Computed values

According to LAK on r2SCAN geometries, an O atom (bonded to 1 In, 1 Ga and 1 Zn; 3.92 Å from the defect) at interstitial H (charge +1; as a hydroxyl; nearest metals Ga at 2.5 Å, Ga at 2.7 Å, In at 2.8 Å, Ga at 3.3 Å and Ga at 3.9 Å) in amorphous InGaZnO4 of low density (4.75 g/cm³) (remark: such values missed their lab check; a learned potential made the glass; includes a lasting rearrangement of the glass) has an oxygen-17 quadrupolar coupling C_Q of 5.86 MHz.
At the LAK on r2SCAN geometries level, an O atom (bonded to 4 In; 3.64 Å from the defect) at interstitial H (charge -1; as a hydroxyl; nearest metals In at 2.6 Å, In at 2.7 Å, In at 2.8 Å, In at 2.9 Å and In at 3.0 Å) in amorphous In$_{2}$O$_{3}$ (a-In$_{2}$O$_{3}$) (remark: such values missed their lab check; a learned potential made the glass; metals trap two of the electrons, and in HSE06 such forms are almost never as stable as charge +1; includes a lasting rearrangement of the glass) shows an oxygen-17 quadrupolar coupling C_Q of -2.12 MHz.
At the LAK on r2SCAN geometries level, an O atom (bonded to 3 In; 2.71 Å from the defect) at interstitial H (charge -1; as a hydroxyl; nearest metals In at 2.5 Å, Zn at 2.7 Å, In at 2.7 Å, In at 2.8 Å and In at 3.1 Å) in non-crystalline In–Ga–Zn oxide with [In]:[Ga]:[Zn] = 3:1:1 (remark: such values missed their lab check; a learned potential made the glass; it may ionize in a larger cell; metals trap two of the electrons, and in HSE06 such forms are almost never as stable as charge +1; includes a lasting rearrangement of the glass) shows an oxygen-17 quadrupolar coupling C_Q of 4.71 MHz.
According to r2SCAN, an O atom (bonded to 2 In, 1 Ga and 1 Zn; 3.55 Å from the defect) at interstitial H (charge -1; as a hydroxyl; nearest metals Zn at 2.5 Å, Ga at 2.8 Å, In at 2.8 Å, In at 3.0 Å and In at 3.0 Å) in non-crystalline In–Ga–Zn oxide with [In]:[Ga]:[Zn] = 2:1:1 (remark: such values missed their lab check; a learned potential made the glass; it may ionize in a larger cell; metals trap two of the electrons, and in HSE06 such forms are almost never as stable as charge +1) has an oxygen-17 quadrupolar coupling C_Q of -3.85 MHz and a quadrupolar asymmetry parameter η$_{Q}$ of 0.33.
According to HSE06 on r2SCAN geometries, an O atom (bonded to 4 In; 3.93 Å from the defect) at interstitial H (charge -1; as a hydroxyl; nearest metals Zn at 2.4 Å, Zn at 2.5 Å, In at 2.5 Å, In at 2.9 Å and In at 3.3 Å) in non-crystalline In–Ga–Zn oxide with [In]:[Ga]:[Zn] = 5:1:3 (remark: such values missed their lab check; a learned potential made the glass; it may ionize in a larger cell; metals trap two of the electrons, and in HSE06 such forms are almost never as stable as charge +1; includes a lasting rearrangement of the glass) has an oxygen-17 quadrupolar coupling C_Q of -1.51 MHz.
At the r2SCAN with semicore states level, an O atom (bonded to 2 In and 3 Zn at 2.09 to 2.37 Å) in amorphous indium-zinc oxide (2:1 In:Zn) (quenched, defect-free, sample ID 1) (remark: such values missed their lab check; a learned potential made the glass) shows an oxygen-17 quadrupolar coupling C_Q of -1.25 MHz.
According to r2SCAN with semicore states, an O atom (bonded to 2 In and 1 Ga at 1.86 to 2.14 Å) in non-crystalline In–Ga–Zn oxide with [In]:[Ga]:[Zn] = 3:1:2 (quenched, defect-free, sample ID 5) (remark: such values missed their lab check; a learned potential made the glass) has an oxygen-17 quadrupolar coupling C_Q of 5.63 MHz.
According to r2SCAN, an O atom (bonded to 2 In and 1 Ga at 1.93 to 2.04 Å) in non-crystalline In–Ga–Zn oxide with [In]:[Ga]:[Zn] = 1:2:1 (quenched, defect-free, sample ID 3) (remark: such values missed their lab check; a learned potential made the glass; the sign means little, as η is near 1) has an oxygen-17 quadrupolar coupling C_Q of 6.03 MHz and a quadrupolar asymmetry parameter η$_{Q}$ of 0.91.
At the LAK on r2SCAN geometries level, an O atom (bonded to 3 In and 1 Ga; 3.32 Å from the defect) at an O vacancy (charge +2; the missing O was bonded to 2 In and 1 Ga; nearest metals In at 2.0 Å, In at 2.2 Å, Ga at 2.3 Å, In at 3.6 Å and Zn at 3.8 Å) in non-crystalline In–Ga–Zn oxide with [In]:[Ga]:[Zn] = 10:1:1 (remark: such values missed their lab check; a learned potential made the glass; includes a lasting rearrangement of the glass) shows an oxygen-17 quadrupolar coupling C_Q of 1.23 MHz.
At the HSE06 on r2SCAN geometries level, an O atom (bonded to 1 In and 2 Ga; 3.12 Å from the defect) at an O vacancy holding one H (charge +1; as H on metal; the missing O was bonded to 3 Ga; nearest metals Ga at 1.8 Å, Ga at 2.3 Å, Ga at 2.8 Å, Ga at 3.0 Å and Ga at 3.1 Å) in non-crystalline In–Ga–Zn oxide with [In]:[Ga]:[Zn] = 1:4:1 (remark: such values missed their lab check; a learned potential made the glass) shows an oxygen-17 quadrupolar coupling C_Q of 5.50 MHz.
According to LAK on r2SCAN geometries, an O atom (bonded to 2 Ga and 1 Zn; 3.54 Å from the defect) at interstitial H (charge -1; as a hydroxyl; nearest metals Ga at 2.4 Å, Zn at 2.5 Å, Zn at 2.5 Å, Zn at 2.7 Å and Ga at 2.7 Å) in non-crystalline In–Ga–Zn oxide with [In]:[Ga]:[Zn] = 1:3:2 (remark: such values missed their lab check; a learned potential made the glass; metals trap two of the electrons, and in HSE06 such forms are almost never as stable as charge +1; includes a lasting rearrangement of the glass) has an oxygen-17 quadrupolar coupling C_Q of 4.32 MHz.
According to HSE06 on r2SCAN geometries, an O atom (bonded to 1 In and 3 Zn; 3.30 Å from the defect) at an O vacancy (charge 0; the missing O was bonded to 2 In and 3 Zn; nearest metals Zn at 2.0 Å, In at 2.0 Å, Zn at 2.1 Å, In at 2.2 Å and Zn at 2.5 Å) in amorphous indium-zinc oxide (1:2 In:Zn) (remark: such values missed their lab check; a learned potential made the glass; it may ionize in a larger cell) has an oxygen-17 quadrupolar coupling C_Q of 4.27 MHz.
According to HSE06 on r2SCAN geometries, an O atom (bonded to 2 In and 1 Ga at 1.85 to 2.17 Å) in non-crystalline In–Ga–Zn oxide with [In]:[Ga]:[Zn] = 4:1:1 (quenched, defect-free, sample ID 4) (remark: such values missed their lab check; a learned potential made the glass) has an oxygen-17 quadrupolar coupling C_Q of 5.31 MHz.
At the r2SCAN level, an O atom (bonded to 1 In, 1 Ga and 2 Zn at 1.94 to 2.14 Å) in amorphous In-Ga-Zn oxide (In:Ga:Zn = 1:1:2) (defect-free, quenched sample 5) (remark: such values missed their lab check; a learned potential made the glass) shows an oxygen-17 quadrupolar coupling C_Q of 2.85 MHz and a quadrupolar asymmetry parameter η$_{Q}$ of 0.76.
At the r2SCAN level, an O atom (bonded to 2 In and 2 Zn; 3.06 Å from the defect) at an O vacancy holding one H (charge -1; as H on metal; the missing O was bonded to 1 In, 2 Ga and 1 Zn; nearest metals Ga at 1.3 Å, In at 1.7 Å, Zn at 2.7 Å, Ga at 3.1 Å and Zn at 3.3 Å) in non-crystalline In–Ga–Zn oxide with [In]:[Ga]:[Zn] = 2:1:3 (remark: such values missed their lab check; a learned potential made the glass; metals trap two of the electrons, and in HSE06 such forms are almost never as stable as charge +1; the sign means little, as η is near 1) shows an oxygen-17 quadrupolar coupling C_Q of -1.99 MHz and a quadrupolar asymmetry parameter η$_{Q}$ of 0.93.
According to r2SCAN, an O atom (bonded to 3 In at 2.07 to 2.15 Å) in amorphous indium-gallium oxide (3:1 In:Ga) (quenched, defect-free, sample ID 4) (remark: such values missed their lab check; a learned potential made the glass) has an oxygen-17 quadrupolar coupling C_Q of 4.99 MHz and a quadrupolar asymmetry parameter η$_{Q}$ of 0.76.
At the r2SCAN with semicore states level, an O atom (bonded to 3 In and 1 Ga at 1.87 to 2.60 Å) in non-crystalline In–Ga–Zn oxide with [In]:[Ga]:[Zn] = 2:1:2 (quenched, defect-free, sample ID 2) (remark: such values missed their lab check; a learned potential made the glass) shows an oxygen-17 quadrupolar coupling C_Q of 2.44 MHz.
According to LAK on r2SCAN geometries, an O atom (bonded to 2 Ga and 1 Zn; 3.49 Å from the defect) at an O vacancy holding two H (charge +2; as one H on metal and a hydroxyl; the missing O was bonded to 1 In, 1 Ga and 1 Zn; nearest metals Ga at 2.1 Å, Zn at 2.5 Å, In at 2.7 Å, Zn at 3.3 Å and Ga at 3.5 Å) in non-crystalline In–Ga–Zn oxide with [In]:[Ga]:[Zn] = 1:3:6 (remark: such values missed their lab check; a learned potential made the glass) has an oxygen-17 quadrupolar coupling C_Q of 5.02 MHz.
According to LAK on r2SCAN geometries, an O atom (bonded to 4 In; 3.50 Å from the defect) at interstitial H (charge -1; as a hydroxyl; nearest metals Zn at 2.4 Å, In at 2.7 Å, In at 2.8 Å, Ga at 2.9 Å and In at 3.1 Å) in non-crystalline In–Ga–Zn oxide with [In]:[Ga]:[Zn] = 2:2:1 (remark: such values missed their lab check; a learned potential made the glass; metals trap two of the electrons, and in HSE06 such forms are almost never as stable as charge +1) has an oxygen-17 quadrupolar coupling C_Q of -1.59 MHz.
According to HSE06 on r2SCAN geometries, an O atom (bonded to 1 In and 3 Zn at 1.92 to 2.47 Å) in non-crystalline In–Ga–Zn oxide with [In]:[Ga]:[Zn] = 5:1:6 (quenched, defect-free, sample ID 3) (remark: such values missed their lab check; a learned potential made the glass) has an oxygen-17 quadrupolar coupling C_Q of 3.86 MHz.